nitrogen incorporated in place of oxygen in an amorphous In-Ga-O network (In-to-Ga ratio of 1 to 1), original O-site coordination: 1 Ga + 2 In at 1.81, 2.05 and 2.21 Å, respectively | DFT-r2SCAN (remark: a learned potential made the glass; not checked against measurements, and a related check on crystals missed; the RPA puts such levels lower in energy; one site in one model) | Ec − ε(+1/-1): 0.61 eV
interstitial N atom beneath the Ru(0001) surface, N coverage 5.2 atoms/nm² (3 per cell), most weakly bound atom at its most stable site 2.15–4.3 Å below the surface, the rest staying adsorbed | rev-vdW-DF2 | frozen-host frequency of the lowest-lying of the three vibrational modes of the nitrogen atom: 439 cm⁻¹ | vibrational wavenumber of N in the frozen host (intermediate mode of three): 523 cm⁻¹ | ν_max(N) (highest of 3 modes, fixed host): 530 cm⁻¹
wurtzite GaN with B on 8.33% of the cation sites, (0001) film at +2% biaxial strain, one quasi-random Ga44B4N48 cell, uniform polarization reversal through the layered hexagonal structure | DFT-r2SCAN (remark: not checked against measurements) | ferroelectric switching barrier: 409.8 meV per formula unit | relative energy of the reversed state (initial state = 0, dopants not redistributed): -0.1 meV per formula unit
the reaction SiClCH3* → SiCH3* + Cl* on Ni-terminated δ-Ni2Si(100) (axes b < a < c) | r²SCAN+rVV10//rev-vdW-DF2 (remark: not checked against measurements) | reaction energy for separately adsorbed reactants and products: -0.19 eV
amorphous In-Ga-Zn oxide (In:Ga:Zn = 1:1:2), Ga atom (bonded to 6 O; 3.71 Å from the defect) at an O vacancy (charge 0; the missing O was bonded to 1 In, 1 Ga and 2 Zn; nearest metals Zn at 1.6 Å, Zn at 1.7 Å, In at 2.1 Å, Ga at 2.9 Å and Ga at 3.7 Å) | HSE06 on r²SCAN geometries (remark: such values missed their lab check; a learned potential made the glass; includes a lasting rearrangement of the glass; the sign means little, as η is near 1) | quadrupole interaction constant C_Q of the ⁷¹Ga nucleus: -14.1 MHz
iridium(IV) oxide [P4_2/mnm], Ru on the O site (Ru_O) | DFT-r2SCAN | Bader charge on Ru: 0.78 e | Ru magnetic moment: 1.33 Bohr magnetons | Ω_rel: 11.8 Å³ | minimum Ru-O distance: 2.18 Å | minimum Ru-Ir distance: 2.22 Å
monoclinic HfO2 [P21/c], Zr on Hf's site next to a vacancy of O, on the O site with 3 Hf neighbours at a mean 2.08 Å, net spin 0 μB at charge +2 and 1 μB at charge +1 | DFT-r2SCAN (remark: such values missed their lab check) | emission FWHM at 0 K for electron capture in charge state +2: 0.49 eV
Al(CH3)Br* -> Al(CH3)* + Br* on γ-TiAl(110) with Al termination | harmonic transition-state theory on r²SCAN+rVV10//rev-vdW-DF2 (remark: the same calculation in rev-vdW-DF2 missed its lab check on barriers; the slab's lower magnetic state isn't used) | log₁₀ of the forward rate constant kf (s⁻¹) at 200 °C: 11.2 | log₁₀ of the forward rate constant kf (s⁻¹) at 300 °C: 11.5 | log₁₀ of the forward rate constant kf (s⁻¹) at 400 °C: 11.6 | log10(k_rev/s⁻¹) at 300 °C, per site at unit coverages: 11.6
isolated neutral P–Ar atom pair, lowest state found, classical two-body scattering using the repulsive portion of V(R), COM collision energy | scalar-relativistic LDA (remark: not checked against measurements) | diffusion cross section at 100 eV: 3.33 Å² | diffusion cross section at 300 eV: 1.84 Å² | diffusion cross section at 1000 eV: 0.791 Å² | diffusion cross section at 3000 eV: 0.338 Å²
Si0.5Ge0.5(100)-(2×1), with one Cl on each dimer atom, BCl3 adsorbed, 1.22 nm² cell | r²SCAN+rVV10 (remark: not checked against measurements; one random arrangement of the alloy) | adsorption energy for molecular (undissociated) adsorption, negative if favourable: -0.26 eV
gaseous HfHF2, name: difluorohydridohafnium | r²SCAN-D4//ωB97X-D3(BJ) (remark: not checked against measurements) | vertical ionisation energy (VIE): 8.30 eV | adiabatic IP: 7.72 eV | VEA: 0.74 eV | EA_ad: 0.73 eV | vertical detachment energy (VDE) of the anion: 0.82 eV
gas-phase reaction SiH3(NHiPr) → SiH2 + iPrNH2 | PBE0-D3(BJ) (remark: not checked against measurements) | enthalpy of reaction at 298 K: 280.6 kJ/mol | reaction entropy change at 298 K, 1 bar: 147 J/(mol K)